Crystal; Space group; Theory; Remark; Result
ZrPt2S3Se3; P3m1; r2SCAN+D3(BJ); -; cell volume per atom 21.3 Å³/atom
InAlS3; R32; HSE; doubtful: it includes the strain energy of another functional's geometry; enthalpy of formation -0.85 eV/atom